Computed values

When orthorhombic NiFe5 (100) in Cmmm, #65 (8.1 Å film) is calculated with PBE, the density of states within about 0.2 eV of the Fermi energy is 0.877 states/eV per atom, the spin polarization near the Fermi level is -67.70 % and the maximum site-projected spin moment is 2.836 μ_B.

When a slab model of the (111) surface of nickel disilicide (about 9 Å thick, with Mo for the outermost Si) is calculated with PBEsol, the density of states within about 0.2 eV of the Fermi energy is 0.634 states/eV per atom, the spin polarization near the Fermi level is 79.71 % and the maximum site-projected spin moment is 1.434 μ_B.

We ran PBEsol on tetragonal CoFeB2 (100) in I-4m2, #119 (4.4 Å film) and found that its density of states within about 0.2 eV of the Fermi energy is 0.697 states/eV per atom, its spin polarization near the Fermi level is -37.50 % and its maximum site-projected spin moment is 1.928 μ_B.

When orthorhombic titanium monosilicide in Cmmm, #65 is calculated with LDA (VWN), the density of states within about 0.2 eV of the Fermi energy is 0.597 states/eV per atom and the ⟨vF⟩ is 4.256 10⁵ m/s.

We ran r²SCAN on tetragonal FeMnV2 (110) in P4/mmm, #123 (8.0 Å film) (remark: doubtful) and found that its density of states within about 0.2 eV of the Fermi energy is 0.856 states/eV per atom.

We ran r²SCAN on tetragonal AgTa (001) in P4/nmm, #129 (18.1 Å film) and found that its density of states within about 0.2 eV of the Fermi energy is 0.949 states/eV per atom.

When tetragonal Nb2TaTiC4 (110) in P4mm, #99 (6.6 Å film) is calculated with PBEsol, the density of states within about 0.2 eV of the Fermi energy is 0.285 states/eV per atom.

When L12 Tl3La (111) in Pm-3m, #221 (8.3 Å film) is calculated with PBEsol, the density of states within about 0.2 eV of the Fermi energy is 1.004 states/eV per atom.

We ran PBE+D3 on trigonal AlZnSrSi2 in P3m1, #156 and found that its density of states within about 0.2 eV of the Fermi energy is 0.373 states/eV per atom.

We ran PBE on tetragonal Zn2AuV (110) in P4/mmm, #123 (5.8 Å film) and found that its density of states within about 0.2 eV of the Fermi energy is 0.570 states/eV per atom.

When orthorhombic ordered W0.5Mo0.5 (100) in Cmmm, #65 (7.8 Å film) is calculated with PBEsol (remark: doubtful: the k-mesh, or the interpolation on it, may be too coarse), the density of states within about 0.2 eV of the Fermi energy is 1.299 states/eV per atom.

When a slab model of the (110) surface of GeNiSi (about 8 Å thick, with Fe for the outermost Si) is calculated with PBE, the density of states within about 0.2 eV of the Fermi energy is 0.563 states/eV per atom, the spin polarization near the Fermi level is -18.43 % and the maximum site-projected spin moment is 2.870 μ_B.

When the (001) surface of Pt2GeSi in P21/c (11.0 Å film) is calculated with PBEsol, the density of states within about 0.2 eV of the Fermi energy is 0.351 states/eV per atom.

When a slab model of the (111) surface of Pt3Sc (about 9 Å thick, with Zn for the outermost Sc) is calculated with LDA, the density of states within about 0.2 eV of the Fermi energy is 0.879 states/eV per atom.

We ran PBE on D1a Ni4W (001) (5.3 Å film) and found that its density of states within about 0.2 eV of the Fermi energy is 1.105 states/eV per atom.

We ran PBE on the (010) surface of orthorhombic TiNiSi in Pnma (3.6 Å film) and found that its density of states within about 0.2 eV of the Fermi energy is 0.866 states/eV per atom.

When orthorhombic SnBa (001) in Cmcm, #63 (14.2 Å film) is calculated with PBE (remark: doubtful), the density of states within about 0.2 eV of the Fermi energy is 0.505 states/eV per atom.

We ran vdW-DF-cx on orthorhombic ordered TiGa0.5Al0.5 (110) in Pmmm, #47 (11.6 Å film) and found that its density of states within about 0.2 eV of the Fermi energy is 1.083 states/eV per atom.

When body-centered cubic molybdenum (111) (4.5 Å film) is calculated with PBE (remark: doubtful), the density of states within about 0.2 eV of the Fermi energy is 0.660 states/eV per atom.

We ran PBE on the (10-10) surface of CrMn3Te4 in P-3m1 (7.1 Å film) (remark: not the ground state) and found that its density of states within about 0.2 eV of the Fermi energy is 0.698 states/eV per atom, its spin polarization near the Fermi level is 16.23 % and its maximum site-projected spin moment is 3.683 μ_B.

When a (001) film of NbH (about 8 Å thick) is calculated with revPBE, the density of states within about 0.2 eV of the Fermi energy is 0.817 states/eV per atom.

When monoclinic ordered TiSi0.5Ge0.5 (100) in C2/m, #12 (4.4 Å film) is calculated with LDA, the density of states within about 0.2 eV of the Fermi energy is 0.541 states/eV per atom.

When a slab model of the (010) surface of MoTi (about 12 Å thick ({110} on the underlying cubic axes), with Al for the outermost Ti) is calculated with optB88-vdW, the density of states within about 0.2 eV of the Fermi energy is 0.962 states/eV per atom.

We ran r2SCAN+rVV10 on orthorhombic TiHf2N3 in Immm, #71 and found that its density of states within about 0.2 eV of the Fermi energy is 0.376 states/eV per atom.